Calculated properties

At the HSE06 ΔSCF on r2SCAN geometries level, a Zn atom (with a share of the trapped electrons; neighbours O at 2.02, 2.04 and 2.05 Å; nearest metal In at 2.52 Å; 3.48 Å from the defect) at interstitial H (charge -1; as a hydroxyl; nearest metals Zn at 2.6 Å, Ga at 2.7 Å, In at 2.7 Å, Zn at 2.8 Å and Ga at 2.8 Å) in InGaZnO4 with an amorphous structure (remark: not checked against measurements; a learned potential made the glass; metals trap two of the electrons, and in HSE06 such forms are almost never as stable as charge +1; without the cell's charged background, about 0.2 eV higher per unit of positive charge) shows a core-electron binding energy shift ΔCEBE of Zn 2p from the Zn mean in the defect-free film of 0.20 eV.